First-principles data

[PBE+U] Cu3Eu2P4 (space group Ibam): net magnetic moment = 1.54 μB/atom